DFT results

ordered CsAgZn$_{0.5}$Hg$_{0.5}$Se$_{2}$ in C222 by PET-MAD-S 1.6 (machine-learned potential) (remark: doubtful: the cell and its end members may not have kept one structure) => mixing energy relative to CsAgHgSe$_{2}$ and CsAgZnSe$_{2}$ in the I-4m2 structure -15.13 meV/atom